Computed values

[r2SCAN+rVV10] amorphous Zn2SiO4, reaction Zn-O + HF → Zn-F + H-O of one molecule with one Zn-O bond, at one 1.95 Å bond picked as typical, with the attacked Zn bonded to 4 O, and the leaving O to 1 Si and 2 Zn at angles of 109° and 135° to the bond, in the product (remark: a learned potential made the glass; other bonds change too; the attacked bond doesn't fully break): distance of the departing oxygen atom from the attacked zinc atom = 2.40 angstrom, Zn(attacked)–F(molecule) distance = 1.99 angstrom, interatomic distance between the reacting molecule's F and the migrating H = 2.29 angstrom, r(leaving O···transferred H) = 1.02 angstrom